HSE06 on r2SCAN geometries predicts that β-Ga2O3 (C2/m) with substitutional Ce_Ga at a concentration of 1.6×10²¹ cm⁻³ (4.17% of Ga sites) (periodic array of neutral dopants, site beside 6 O, at the undoped r2SCAN lattice, site symmetry m, no spin-orbit coupling) (remark: not checked against measurements) has a calculated mean energy of the lowest majority-spin impurity band in the gap (above the valence band edge) of 0.11 eV, a calculated bottom of the lowest majority-spin impurity band in the gap (above the valence band edge) of 0.04 eV, a calculated top of the lowest majority-spin impurity band in the gap (above the valence band edge) of 0.13 eV, an occupancy of the lowest majority-spin impurity band in the band gap of 100 %, a share on Ce of the lowest majority-spin impurity band in the gap of 7.0 % and a share on Ce's neighbors of the lowest majority-spin impurity band in the gap of 52 %.
LAK on r2SCAN geometries predicts that Bi-substituted 4H-SiC (P63mc, 6.25% of C atoms replaced, dopant density 3.0×10²¹ cm⁻³) (periodic array of neutral dopants, site beside 4 Si (hexagonal), at the undoped r2SCAN lattice, site symmetry 3m, no spin-orbit coupling) (remark: not checked against measurements; another form is close in energy, and other methods may prefer it; the valence band edge is ill-defined) has a calculated mean energy of the lowest majority-spin impurity band in the gap (above the valence band edge) of 0.38 eV, a calculated bottom of the lowest majority-spin impurity band in the gap (above the valence band edge) of 0.02 eV, a calculated top of the lowest majority-spin impurity band in the gap (above the valence band edge) of 0.87 eV, an occupancy of the lowest majority-spin impurity band in the band gap of 100 %, a share on Bi of the lowest majority-spin impurity band in the gap of 31 % and a share on Bi's neighbors of the lowest majority-spin impurity band in the gap of 18 %.
HSE06 on r2SCAN geometries predicts that Al-substituted 4H-SiC (P63mc, 6.25% of C atoms replaced, dopant density 3.0×10²¹ cm⁻³) (periodic array of neutral dopants, site beside 4 Si (hexagonal), at the undoped r2SCAN lattice, site symmetry 3m, no spin-orbit coupling) (remark: not checked against measurements; another form is close in energy, and other methods may prefer it) has a calculated mean energy of the lowest majority-spin impurity band in the gap (above the valence band edge) of 0.42 eV, a calculated bottom of the lowest majority-spin impurity band in the gap (above the valence band edge) of -0.40 eV, a calculated top of the lowest majority-spin impurity band in the gap (above the valence band edge) of 1.13 eV, an occupancy of the lowest majority-spin impurity band in the band gap of 100 %, a share on Al of the lowest majority-spin impurity band in the gap of 21 % and a share on Al's neighbors of the lowest majority-spin impurity band in the gap of 36 %.
TASK on r2SCAN geometries predicts that GaN:Si (P63mc, [Si] = 2.7×10²¹ cm⁻³, 6.25% of N sites) (periodic array of neutral dopants, at the undoped r2SCAN lattice, no spin-orbit coupling) (remark: not checked against measurements; the valence band edge is ill-defined) has a calculated mean energy of the lowest majority-spin impurity band in the gap (above the valence band edge) of 0.050 eV, a calculated bottom of the lowest majority-spin impurity band in the gap (above the valence band edge) of -0.62 eV, a calculated top of the lowest majority-spin impurity band in the gap (above the valence band edge) of 0.65 eV, an occupancy of the lowest majority-spin impurity band in the band gap of 100 %, a share on Si of the lowest majority-spin impurity band in the gap of 20 % and a share on Si's neighbors of the lowest majority-spin impurity band in the gap of 31 %.
LAK on r2SCAN geometries predicts that a 3C-SiC crystal (F-43m) with 1.8×10²¹ aluminum atoms per cubic centimeter incorporated on 3.7% of its carbon sites (periodic array of neutral dopants, at the undoped r2SCAN lattice, no spin-orbit coupling) (remark: not checked against measurements; the valence band edge is ill-defined) has a calculated mean energy of the lowest majority-spin impurity band in the gap (above the valence band edge) of 0.60 eV, a calculated bottom of the lowest majority-spin impurity band in the gap (above the valence band edge) of 0.15 eV, a calculated top of the lowest majority-spin impurity band in the gap (above the valence band edge) of 1.60 eV, an occupancy of the lowest majority-spin impurity band in the band gap of 100 %, a share on Al of the lowest majority-spin impurity band in the gap of 22 % and a share on Al's neighbors of the lowest majority-spin impurity band in the gap of 35 %.
LAK on r2SCAN geometries predicts that Al-substituted 4H-SiC (P63mc, 2.78% of C atoms replaced, dopant density 1.3×10²¹ cm⁻³) (periodic array of neutral dopants, site beside 4 Si (quasi-cubic), at the undoped r2SCAN lattice, site symmetry 3m, no spin-orbit coupling) (remark: not checked against measurements; another form is close in energy, and other methods may prefer it) has a calculated mean energy of the lowest majority-spin impurity band in the gap (above the valence band edge) of 0.79 eV, a calculated bottom of the lowest majority-spin impurity band in the gap (above the valence band edge) of 0.49 eV, a calculated top of the lowest majority-spin impurity band in the gap (above the valence band edge) of 1.21 eV, an occupancy of the lowest majority-spin impurity band in the band gap of 100 %, a share on Al of the lowest majority-spin impurity band in the gap of 21 % and a share on Al's neighbors of the lowest majority-spin impurity band in the gap of 33 %.